Calculations on substitutional vanadium on the carbon site in 4H-SiC (P6_3mc) (4H, C k site, +3 charge state, off-center V, resembling a vacancy–interstitial pair) with PBEsol (partly with r²SCAN force constants) + T-matrix (remark: not checked against measurements; the defect's scattering is probably a little low; a charged defect's resonance can depend on the cell's size; from a small supercell, whose images affect the defect strongly) yield a lowest resonant phonon-scattering frequency (sharp or broad, from the scattering phase shifts) of 4.1 THz.

With HSE06 (partly with r²SCAN force constants) + T-matrix, we obtain for a substitutional zirconium impurity (ZrSi) in Si (charge q = 0, with off-site relaxation of Zr) (remark: not checked against measurements; from a small supercell, whose images affect the defect strongly) a lowest resonant phonon-scattering frequency (sharp or broad, from the scattering phase shifts) of 2.4 THz.